Simulation summary

- orthorhombic CdTbCsSe3 (space group No. 63): r²SCAN+rVV10 density of states effective mass for electrons 0.86 mₑ, effective density of states in the conduction band at 300 K 2e+19 per cm³, ΔE to next CB 0.13 eV, hole mass 0.78 mₑ, hole DOS effective mass 1.2 mₑ, effective density of states in the valence band at 300 K 3.2e+19 per cm³